Computed values

We ran r2SCAN+rVV10 on one CO molecule in SiO2 (amorphous, low density) (single-cell bottleneck in a ring containing 9 silicon and 9 oxygen atoms, center-to-nearest-atom distance 2.6 Å in the pristine glass, closest approach 2.75 Å between C and O) (remark: not checked against measurements; the glass is a bond-switching model) and found that its percolation barrier for permeation through the glass, measured from the free gas is -0.09 eV, its migration barrier from the lowest-energy site to the highest saddle point on the most favorable path through the glass is 0.20 eV and its ZPE correction to the permeation barrier is 0.03 eV.